Simulation summary

Within r2SCAN+rVV10, Na2PbPuCl8 in P2/m is found to have an effective hole mass mh parallel to [101] of 0.37 m0 and an effective mass of holes in the b direction of 6.8 m0.

Within r2SCAN meta-GGA, NaBaGaS3 in Pnma is found to have a theoretical minimum direct energy gap of 2.99 eV.

Within r2SCAN meta-GGA, La2Pt3 in Cmce is found to have an imaginary part of the interband dielectric function at 0.5 eV of 66, an imaginary part of the interband dielectric function at 0.75 eV of 52, an imaginary part of the interband dielectric function at 1 eV of 37, an imaginary part of the interband dielectric function at 1.25 eV of 24, an imaginary part of the interband dielectric function at 1.5 eV of 19 and an imaginary part of the interband dielectric function at 2 eV of 16.

Within r2SCAN meta-GGA, Nb6VCr in I4/mmm is found to have a reflectivity (450 nm) of 57 %, a reflectivity (550 nm) of 62 %, a reflectivity (633 nm) of 61 % and a reflectivity (650 nm) of 61 %.